FrFeF6 [R-3m], on the lattice of FrRuF6 by GGA-PBEsol → magnetization M 0.38 Bohr magnetons per atom
tetragonal ZrMoSi<sub>6</sub> [P4/mmm, #123], in the unit cell of ZrMoAl<sub>6</sub> by PBEsol+SOC → magnetization M 0.04 Bohr magnetons per atom